Task: estimate the r2SCAN result for Na2K2H4SeS3 (space group Cm).
Answer: computed energy band gap 3.49 eV

Task: estimate the PBE result for TiZrSn2O6 (space group Amm2) (biaxially strained by -0.75% in the (001) plane).
Answer: strain energy 1.341 meV atom⁻¹ and avg. in-plane stress (+ = tension) -1.840 GPa

Q: What does MACE-MPA-0 (machine-learned potential) give for niobium(II) oxide (NbO) (space group Pm-3m) (biaxially strained by +2% in the (001) plane)?
A: The lowest optical phonon frequency at Γ (imaginary shown as negative) is 29.34 cm⁻¹.

Task: estimate the rSCAN result for wurtzite zinc monoselenide (space group P63mc) (biaxially strained by +0.75% in the (0001) plane).
Answer: strain energy 0.822 meV atom⁻¹ and avg. in-plane stress (+ = tension) 1.014 GPa

Task: estimate the PBE result for a sheet of CdInAlO4.
Answer: enthalpy of formation -1.66 eV per atom

When SiO2 (alpha quartz, P3121) is measured, the formation enthalpy is -910.94 kJ/mol.
Q: What does MACE-MPA-0 (machine-learned potential) give for silicon(IV) oxide (SiO2) (space group I41/amd)?
A: The enthalpy of formation is -2.72 eV per atom.

Task: estimate the PBEsol result for In3TlSb4 (space group P3m1).
Answer: mass density 6.120 g/cm^3, average nearest-neighbor distance 2.832 angstrom, cell parameter a 4.621 angstrom, c-axis lattice parameter 15.20 angstrom and average distance from the Sb site to its 4 nearest neighbors 2.837 angstrom

Task: estimate the SevenNet-0 (machine-learned potential) result for Ni6Y3Si2 (space group Im-3m).
Answer: volume 15.4 Å^3/atom